Simulation summary

ScMgTi2N (scandium magnesium titanium nitride) (P4/mmm, tetragonal) was studied in DFT-r2SCAN, where its worst-axis resistivity scaling figure of merit ρ_0 × λ equals 28.3 ×10⁻¹⁶ Ω m².

HfCrAl (Amm2) was studied in DFT-r2SCAN, where its worst-axis resistivity scaling figure of merit ρ_0 × λ equals 26.3 ×10⁻¹⁶ Ω m² and its current spin polarization equals -17 %.

Rh4Si3As (Pm) was studied in DFT-r2SCAN, where its worst-axis resistivity scaling figure of merit ρ_0 × λ equals 84.7 ×10⁻¹⁶ Ω m².

Sr2PdCu4Ge3 (strontium palladium copper germanide) (P-4m2, tetragonal) was studied in DFT-r2SCAN, where its worst-axis resistivity scaling figure of merit ρ_0 × λ equals 59.6 ×10⁻¹⁶ Ω m².

Zr3Au4Ge4 (zirconium gold germanide) (Pm, monoclinic) was studied in DFT-r2SCAN, where its worst-axis resistivity scaling figure of merit ρ_0 × λ equals 141 ×10⁻¹⁶ Ω m².

Hf3Au4Si2 (hafnium gold silicide) (P-62m, hexagonal) was studied in DFT-r2SCAN, where its worst-axis resistivity scaling figure of merit ρ_0 × λ equals 30.9 ×10⁻¹⁶ Ω m².

Y8PSe3S4 (R-3m, rhombohedral) was studied in DFT-r2SCAN, where its worst-axis resistivity scaling figure of merit ρ_0 × λ equals 23.6 ×10⁻¹⁶ Ω m².

the Pd-Au-Zn compound Pd5Au2Zn2 (C2/m, monoclinic) was studied in DFT-r2SCAN, where its worst-axis resistivity scaling figure of merit ρ_0 × λ equals 16.1 ×10⁻¹⁶ Ω m².